Computed values

With PBEsol, we obtain for Na₂MoCl₅F (Cm) (remark: doubtful: the cell and its end members may not have kept one structure) a ΔE_mix vs. P3̄1m Na₂MoF₆ and P3̄1m Na₂MoCl₆ of 7.412 meV atom⁻¹.